DFT results

Q: What does HSE06 give for an As vacancy near the interface of HfO2 on In-terminated InAs(001) (8.1 Å into the InAs from interface 1, the upper cation-terminated (001) face of InAs against HfO2, at a site bonded to 4 In) (remark: one site in one model; this method missed its lab check)?
A: The effective correlation energy U (charge +2) is -0.57 eV, the effective correlation energy U (charge +1) is 0.98 eV, the effective correlation energy U (charge 0) is -0.19 eV and the effective correlation energy U (charge -1) is 0.61 eV.

Q: What does r²SCAN give for O interstitial near the amorphous SiO2/amorphous InGaZnO4 interface (InGaZnO4 (amorphous), 5.7 Å in from interface 1, first coordination shell 1 In + 1 O + 1 Zn at defect charge +2 vs. 2 Ga + 1 In + 1 Zn at -2) (remark: one site in one model; the defect moves or rebonds away from this site; its depth differs with its charge; the same calculation in HSE06 missed its lab check)?
A: The effective correlation energy U (charge 0) is 1.01 eV.

Task: estimate the TASK result for interstitial O near the interface of Al2O3 on Ga-terminated GaAs(001) (0.5 Å into the GaAs from interface 2, the lower cation-terminated (001) face of GaAs against Al2O3, bonded to 1 As + 1 Ga at charge 0, bonded to 1 Al + 2 Ga at charge -2) (remark: one site in one model; its depth differs with its charge; the same calculation in HSE06 missed its lab check).
Answer: effective correlation energy U (charge -1) -1.70 eV

Task: estimate the TASK result for Al_Ga near the a-Al2O3/a-InGaZnO4 interface (0.3 Å deep in the a-InGaZnO4 layer measured from interface 2, bonded to 5 O) (remark: one site in one model; involves a charge at which the stack's own anions bond to each other; not converged with the cell's size; the same calculation in HSE06 missed its lab check).
Answer: effective correlation energy U (charge +1) 0.23 eV

Task: estimate the r²SCAN result for O interstitial near the amorphous HfO2/amorphous In2O3 interface (2.4 Å inside amorphous HfO2 from interface 1, 1×Hf + 2×O bonding in charge state +2, 2×Hf + 2×In in charge state -2) (remark: one site in one model; the defect moves or rebonds away from this site; the same calculation in HSE06 missed its lab check).
Answer: effective correlation energy U (charge 0) 0.83 eV and effective correlation energy U (charge -1) -0.58 eV

Task: estimate the HSE06 result for Ga vacancy near the interface of coherently strained Al0.5Ga0.5N on GaN(0001) (d = 1.0 Å from interface 1 into GaN, (0001) Ga-face of GaN abutting Al0.5Ga0.5N, NN: 4 N) (remark: one site in one model; a broken-symmetry spin state; this method missed its lab check).
Answer: effective correlation energy U (charge 0) 0.71 eV

Task: estimate the HISS result for W-on-Hf substitution near the interface between an amorphous HfO2 overlayer and a WSe2 monolayer (1.8 Å deep in the a-HfO2 layer measured from interface 1, bonded to 5 O) (remark: one site in one model; includes a wider rearrangement of the stack; not converged with the cell's size; the same calculation in HSE06 missed its lab check).
Answer: effective correlation energy U (charge 0) 0.70 eV and effective correlation energy U (charge -1) -0.22 eV

Task: estimate the HISS result for interstitial-type H defect near the interface of an orthorhombic Hf0.5Zr0.5O2(100) layer on non-crystalline Al2O3 (z = 5.4 Å into a-Al2O3 (z = 0 at interface 2), nearest bonded atoms 1 O at q = +1 and 2 Al at q = -1) (remark: one site in one model; its depth differs with its charge; the same calculation in HSE06 missed its lab check).
Answer: effective correlation energy U (charge 0) -3.41 eV

Q: What does r²SCAN give for interstitial C near the interface of SiO2 on 4H-SiC(11-20) (1.3 Å into the amorphous SiO2 from interface 2, bonded to 1 C + 1 H + 1 O + 1 Si at charge +2, bonded to 1 O + 2 Si at charge -2) (remark: one site in one model; the defect moves or rebonds away from this site; the same calculation in HSE06 missed its lab check)?
A: The effective correlation energy U (charge +1) is -0.76 eV.

Task: estimate the TASK result for a vacant O site near the interface between SiO2 and relaxed Si0.25Ge0.75(001) (3.1 Å deep in the a-SiO2 layer measured from interface 1, bonded to 2 Si) (remark: one site in one model; not converged with the cell's size; the same calculation in HSE06 missed its lab check).
Answer: effective correlation energy U (charge +1) -1.78 eV

Task: estimate the TASK result for an O vacancy near the interface of orthorhombic HfO2(100) on amorphous Al2O3 (1.9 Å deep in the a-Al2O3 layer measured from interface 2, bonded to 3 Al) (remark: one site in one model; not converged with the cell's size; a lower structure may be missing; the same calculation in HSE06 missed its lab check).
Answer: effective correlation energy U (charge +1) -1.11 eV

Task: estimate the HISS result for a Si vacancy near the Si(001)/pseudomorphic Ge interface (d = 0.7 Å into Si from interface 1, site coordinated by 2 Ge and 2 Si atoms) (remark: one site in one model; a nearby site is lower; a lower state of another sort isn't counted; the same calculation in HSE06 missed its lab check).
Answer: effective correlation energy U (charge -1) 0.41 eV

Task: estimate the HISS result for near-interface O vacancy in SiO2/GaN(1-100) (2.3 Å deep in the a-SiO2 layer measured from interface 1, bonded to 2 Si) (remark: one site in one model; the same calculation in HSE06 missed its lab check).
Answer: effective correlation energy U (charge +1) -0.92 eV

Q: What does HSE06 give for self-trapped holes (a peroxide at charge +2) in amorphous In-Ga-Zn oxide (In:Ga:Zn = 2:3:1) (on atoms within a few angstroms of one oxygen site at the valence band top, originally bonded to gallium at 1.86 Å, zinc at 1.88 Å and indium at 2.06 Å) (remark: a learned potential made the glass; not checked against measurements, and a related check on crystals missed; a single hole may be bound too weakly; one site in one model; a lower form of another sort isn't counted)?
A: The effective correlation energy U is -0.92 eV.

Task: estimate the r²SCAN result for interstitial H near the interface of Al2O3 on Si(001) (3.7 Å into the Si from interface 1, the upper (001) face of Si against Al2O3, bonded to 2 Si at charge +1, bonded to 1 Si at charge -1) (remark: one site in one model; its depth differs with its charge; the same calculation in HSE06 missed its lab check).
Answer: effective correlation energy U (charge 0) 0.22 eV

Task: estimate the r²SCAN result for a Ge vacancy near the interface of pseudomorphic Si on Si0.75Ge0.25(001) (7.5 Å into Si0.75Ge0.25 from interface 1, local environment 2 Ge + 2 Si) (remark: one site in one model; includes a wider rearrangement of the stack; the same calculation in HSE06 missed its lab check).
Answer: effective correlation energy U (charge +1) 0.15 eV and effective correlation energy U (charge 0) 0.34 eV

Q: What does HSE06 give for H interstitial near the Si(001) interface with HfO2 (0.1 Å into the amorphous HfO2 from interface 2, the lower (001) face of Si against HfO2, bonded to 1 O at charge +1, bonded to 1 H at charge -1) (remark: one site in one model; its rebonding leaves an atom further out short of a bond; the defect moves or rebonds away from this site; its depth differs with its charge; this method missed its lab check)?
A: The effective correlation energy U (charge 0) is -1.06 eV.

Q: What does HSE06 give for a C vacancy near the interface of Al2O3 on 4H-SiC(0001) (1.4 Å into the 4H-SiC from interface 1, the Si face, (0001), of 4H-SiC against Al2O3, at a site bonded to 4 Si) (remark: one site in one model; this method missed its lab check)?
A: The effective correlation energy U (charge -1) is -0.40 eV.

Q: What does r²SCAN give for interstitial H near the interface of pseudomorphic In0.5Ga0.5P on GaAs(001) (0.4 Å into the GaAs from interface 1, bonded to 1 P at charge +1, bonded to 1 Ga at charge -1) (remark: one site in one model; its depth differs with its charge; the same calculation in HSE06 missed its lab check)?
A: The effective correlation energy U (charge 0) is -0.63 eV.

Q: What does TASK give for near-interface O vacancy in Al2SiO5/GaN(0001) (4.8 Å from the N-face GaN (000-1) interface (interface 2) into the amorphous Al2SiO5, bonded to 3 Al) (remark: one site in one model; includes a wider rearrangement of the stack; not converged with the cell's size; a lower structure may be missing; the same calculation in HSE06 missed its lab check)?
A: The effective correlation energy U (charge +1) is -2.41 eV.

Q: What does r²SCAN give for arsenic on the gallium site near the Al2O3/arsenic-terminated In0.5Ga0.5As(001) interface (5.4 Å from interface 2 on the In0.5Ga0.5As side, lower As-terminated In0.5Ga0.5As (001) abutting Al2O3, 4×As coordination) (remark: one site in one model; the same calculation in HSE06 missed its lab check)?
A: The effective correlation energy U (charge +1) is 0.28 eV and the effective correlation energy U (charge 0) is 0.81 eV.

Task: estimate the r²SCAN result for Ge at an interstitial site near the interface between HfO2/SiO2 and strained Si0.75Ge0.25(001) (in-plane lattice parameter of Si) (0.3 Å into the Si0.75Ge0.25 from interface 4, the lower (001) face of Si0.75Ge0.25 against SiO2, bonded to 3 Ge + 2 Si at charge +2, bonded to 1 Ge + 1 H + 1 Si at charge -1) (remark: one site in one model; the defect moves or rebonds away from this site; the same calculation in HSE06 missed its lab check).
Answer: effective correlation energy U (charge +1) -0.48 eV and effective correlation energy U (charge 0) 1.80 eV

Q: What does TASK give for extra B atom at an interstitial site near the SiO2/Si3N4 interface (1.1 Å into the amorphous Si3N4 from interface 2, bonded to 1 N + 2 O at charge +3, bonded to 1 N + 1 O + 1 Si at charge -1) (remark: one site in one model; includes a wider rearrangement of the stack; not converged with the cell's size; the same calculation in HSE06 missed its lab check)?
A: The effective correlation energy U (charge 0) is -2.26 eV.

Task: estimate the HSE06 result for Ga on Hf's site near the interface of amorphous HfO2 on amorphous InGaZnO4 (1.7 Å into the amorphous HfO2 from interface 2, at a site bonded to 6 O) (remark: one site in one model; involves a charge at which the stack's own anions bond to each other; this method missed its lab check).
Answer: effective correlation energy U (charge 0) -0.60 eV

Task: estimate the r²SCAN result for Ga interstitial near the amorphous Al2O3/amorphous InGa3Zn2O8 interface (5.2 Å from interface 2 in a-Al2O3, bonded to 4 O for q = +3 and to 1 O for q = +1) (remark: one site in one model; the same calculation in HSE06 missed its lab check).
Answer: effective correlation energy U (charge +2) -0.42 eV

Task: estimate the HSE06+D3(BJ) result for Mo on Al's site near the interface of amorphous Al2O3 on monolayer MoS2 (2.0 Å into the amorphous Al2O3 from interface 1, at a site bonded to 4 O) (remark: one site in one model; includes a wider rearrangement of the stack; the defect moves or rebonds away from this site; not converged with the cell's size; an unsure charge correction; this method missed its lab check).
Answer: effective correlation energy U (charge +2) 1.24 eV

Task: estimate the HISS result for interstitial O near the interface of amorphous HfO2 on amorphous SiO2 (5.3 Å into the amorphous HfO2 from interface 1, bonded to 2 O at charge +2, bonded to 3 Hf at charge -2) (remark: one site in one model; the defect moves or rebonds away from this site; not converged with the cell's size; the same calculation in HSE06 missed its lab check).
Answer: effective correlation energy U (charge +1) -0.56 eV, effective correlation energy U (charge 0) 1.54 eV and effective correlation energy U (charge -1) -1.23 eV

Q: What does HSE06 give for interstitial H near Si3N4 on polar GaN faces (depth 4.9 Å in GaN from interface 2 (N-polar (000-1) GaN/Si3N4), q = +1: bonded to 1 N, q = -1: bonded to 3 Ga) (remark: one site in one model; this method missed its lab check)?
A: The effective correlation energy U (charge 0) is -2.45 eV.

Task: estimate the HSE06 result for a silicon vacancy near the interface between SiO2 and Si0.75Ge0.25(001) strained to the Si lattice (7.8 Å into Si0.75Ge0.25 from interface 1, local environment 1 Ge + 3 Si) (remark: one site in one model; this method missed its lab check).
Answer: effective correlation energy U (charge +1) 0.23 eV, effective correlation energy U (charge 0) 0.61 eV and effective correlation energy U (charge -1) 0.26 eV

Task: estimate the HISS result for the N_O defect near the Al2O3-on-GaN(0001) interface (4.7 Å from the Ga-face GaN (0001) interface (interface 1) into the amorphous Al2O3, bonded to 3 Al) (remark: one site in one model; the same calculation in HSE06 missed its lab check).
Answer: effective correlation energy U (charge 0) 1.28 eV